{"compound": "trigonal cerium titanium oxide CeTi2O6(11-20) surface", "space_group": "P-31m", "system": "film thickness 10.1 Å", "method": "HSE12", "calculated E_gap [eV]": 4.33, "measured": "bulk CeTi2O6 (C2/m): band gap 2.7 eV"}
{"compound": "BaNiSb", "space_group": "P213", "method": "vdW-DF3-opt2", "calculated E_gap [eV]": 0.00}
{"compound": "calcium hexafluorotitanate", "system": "thin (001)-oriented layer, approximately 8 Å thick", "method": "PBEsol", "calculated E_gap [eV]": 4.86}
{"compound": "CoPt intermetallic", "system": "thin (001)-oriented layer, thickness ≈ 7 Å, Ni substituted for the outermost Pt", "method": "HSE06", "calculated E_gap [eV]": 0.00}
{"compound": "tetragonal Ti2Au2AlTl intermetallic", "space_group": "P-4m2", "method": "r2SCAN+D3(BJ)-ATM", "calculated E_gap [eV]": 0.59}
{"compound": "tetragonal H2 Sr2 Te1", "space_group": "I4/mmm", "method": "N12-SX", "calculated E_gap [eV]": 2.28}
{"compound": "BaAuGa2 intermetallic", "system": "thin (11-20)-oriented layer, roughly 9 angstroms thick, using the ordered phase's crystallographic axes, outermost gallium atoms replaced by cadmium", "method": "r2SCAN", "calculated E_gap [eV]": 0.00}
{"compound": "monoclinic Cl2 I4 Rb2 Zr1(001) surface", "space_group": "C2/m", "system": "film thickness 6.4 Å", "method": "MS0", "calculated E_gap [eV]": 2.43}
{"compound": "Y2PdGa", "space_group": "P4/mmm", "system": "(110) surface, 9.9 Å film", "method": "HSE06", "calculated E_gap [eV]": 0.00}
{"compound": "orthorhombic ScZrNi4Ga2 intermetallic", "space_group": "Amm2", "method": "HSE06", "calculated E_gap [eV]": 0.00}
{"compound": "hexagonal ScAgGa intermetallic", "space_group": "P63/mmc", "system": "(11-20)-oriented surface, film thickness 6.7 Å", "method": "HSE06", "calculated E_gap [eV]": 0.00}
{"compound": "hexagonal LuNiIn intermetallic", "space_group": "P-62m", "method": "WC", "calculated E_gap [eV]": 0.00}
{"compound": "cubic BaMg3 intermetallic", "space_group": "Fm-3m", "system": "(110)-oriented surface, film thickness 22.0 Å", "method": "HSE06", "calculated E_gap [eV]": 0.00}
{"compound": "Pt3Cu intermetallic", "system": "thin (110)-oriented layer, film thickness ~10 Å, {100}-oriented with respect to the parent cubic axes, Ti in place of the outermost Pt", "method": "HSE06", "calculated E_gap [eV]": 0.00}
{"compound": "NiTa2Se6", "space_group": "C2/m", "system": "sheet, 1 layer", "method": "r2SCAN+rVV10", "calculated E_gap [eV]": 0.00}
{"compound": "tetragonal palladium copper arsenide Pd7CuAs2(100) surface", "space_group": "I4/mmm", "system": "film thickness 4.0 Å", "method": "HSE06", "calculated E_gap [eV]": 0.00}
{"compound": "tetragonal C2 N3 Nb2 Ti3", "space_group": "I4/mmm", "method": "HSE06", "calculated E_gap [eV]": 0.00}
{"compound": "tetragonal RhCu4Zn5 intermetallic", "space_group": "P4/mmm", "system": "(110)-oriented surface, film thickness 6.3 Å", "method": "r2SCAN", "calculated E_gap [eV]": 0.00}
{"compound": "cubic ordered V3As0.75P0.25", "space_group": "Fm-3", "method": "r2SCAN", "calculated E_gap [eV]": 0.00}
{"compound": "lutetium orthovanadate", "system": "thin (001)-oriented layer, roughly 8 angstroms thick, using the ordered phase's crystallographic axes, outermost oxygen atoms replaced by sulfur", "method": "HSE06", "calculated E_gap [eV]": 1.93}
{"compound": "monoclinic Ga6 S1 Se5", "space_group": "Cm", "system": "two-dimensional (2D) nanosheet, 1L nanosheet", "method": "r2SCAN+D3(BJ)", "calculated E_gap [eV]": 2.59}
{"compound": "Bi3S4", "space_group": "R-3m", "method": "optB86b-vdW", "calculated E_gap [eV]": 0.00}
{"compound": "Ba4AgGe", "space_group": "C2/c", "system": "(001) surface, 6.2 Å film", "method": "r2SCAN+SOC", "calculated E_gap [eV]": 0.00}
{"compound": "CaZnPb intermetallic", "system": "thin (10-10)-oriented layer, thickness ≈ 12 Å, Hg substituted for the outermost Zn", "method": "r2SCAN", "calculated E_gap [eV]": 0.00}